Calculated properties

When Cs3RbAu4 (Pm-3m) is calculated with PET-MAD-S 1.6 (machine-learned potential), the GH is 6.34 GPa, the VRH Young's modulus is 15.84 GPa, the C11 is 27.75 GPa, the C12 is 1.90 GPa, the C44 is 3.76 GPa and the Poisson's ratio (Voigt–Reuss–Hill average) is 0.249. We ran PBEsol on Ca2GeTe3 (P-3m1) and found that its GH is 28.00 GPa, its VRH Young's modulus is 69.51 GPa, its C11 is 78.90 GPa, its C12 is 20.47 GPa and its C13 is 32.93 GPa. We ran SevenNet-l3i5 (machine-learned potential) on Pt4Ru (I4/m) and found that its GH is 71.03 GPa, its VRH Young's modulus is 195.3 GPa, its C11 is 340.4 GPa, its C12 is 204.7 GPa, its C13 is 228.8 GPa and its C33 is 331.0 GPa. We ran PET-OMat-S (machine-learned potential) on SrMg2PtIn (I4mm) and found that its GH is 17.07 GPa, its VRH Young's modulus is 45.47 GPa, its C11 is 55.08 GPa, its C12 is 36.14 GPa, its C13 is 40.01 GPa and its C33 is 67.18 GPa. When ordered Zn0.75Hg0.25S0.25Se0.25Te0.5 (Cm) is calculated with Stillinger-Weber (force field), the GH is 26.06 GPa, the VRH Young's modulus is 69.28 GPa, the Γ-point frequency of the computational cell's topmost phonon branch is 409.5 1/cm, the mixing energy relative to Hg4SSeTe2 and Zn4SSeTe2 in the I-42m structure is 6.057 meV per atom, the Poisson's ratio (Voigt–Reuss–Hill average) is 0.329 and the longitudinal wave velocity of the polycrystalline aggregate is 4.102 km s⁻¹. We ran MACE-MPA-0 (machine-learned potential) on InScGaN3 (P2/m) and found that its GH is 92.66 GPa, its VRH Young's modulus is 236.6 GPa, its Poisson's ratio (Voigt–Reuss–Hill average) is 0.277, its longitudinal wave velocity of the polycrystalline aggregate is 6.784 km s⁻¹, its vt (polycrystal) is 3.769 km s⁻¹ and its Debye temperature ΘD from the average sound velocity is 553.4 K. We ran PET-OMAD-S (machine-learned potential) on RhPS (P213) and found that its GH is 104.8 GPa, its VRH Young's modulus is 259.7 GPa, its C11 is 349.0 GPa, its C12 is 74.32 GPa, its C44 is 87.37 GPa and its Poisson's ratio (Voigt–Reuss–Hill average) is 0.239. When gallium tantalate (Cmmm) is calculated with MACE-MPA-0 (machine-learned potential), the GH is 90.33 GPa, the VRH Young's modulus is 230.9 GPa, the Poisson's ratio (Voigt–Reuss–Hill average) is 0.278, the longitudinal wave velocity of the polycrystalline aggregate is 6.177 km s⁻¹, the vt (polycrystal) is 3.426 km s⁻¹ and the Debye temperature ΘD from the average sound velocity is 506.1 K. When ordered Hf0.5Zr0.5Si (Amm2) is calculated with PET-OMAD-S (machine-learned potential), the GH is 85.81 GPa, the VRH Young's modulus is 213.5 GPa, the Poisson's ratio (Voigt–Reuss–Hill average) is 0.244, the longitudinal wave velocity of the polycrystalline aggregate is 5.642 km s⁻¹, the vt (polycrystal) is 3.283 km s⁻¹ and the Debye temperature ΘD from the average sound velocity is 421.8 K. When GaB3N4 (P-43m) is calculated with PET-OMAD-S (machine-learned potential), the GH is 227.8 GPa, the VRH Young's modulus is 548.1 GPa, the Γ-point frequency of the computational cell's topmost phonon branch is 1031 1/cm, the mixing energy relative to BN and GaN in the F-43m structure is 326.3 meV per atom, the Poisson's ratio (Voigt–Reuss–Hill average) is 0.203 and the hardness (Vickers, empirical estimate) is 34.40 GPa. We ran PET-OMat-S (machine-learned potential) on Al6Ni2WNb3 (R3m) and found that its GH is 107.4 GPa, its VRH Young's modulus is 262.8 GPa, its Γ-point frequency of the computational cell's topmost phonon branch is 530.7 1/cm, its mixing energy relative to W2NiAl3 and Nb2NiAl3 in the R-3m structure is -5.765 meV per atom, its Poisson's ratio (Voigt–Reuss–Hill average) is 0.223 and its longitudinal wave velocity of the polycrystalline aggregate is 6.577 km s⁻¹. We ran PET-MAD-S 1.6 (machine-learned potential) on CuAuPd4 (P4/mmm) and found that its GH is 44.86 GPa, its VRH Young's modulus is 123.1 GPa, its C11 is 218.6 GPa, its C12 is 112.0 GPa, its C13 is 147.7 GPa and its C33 is 189.3 GPa.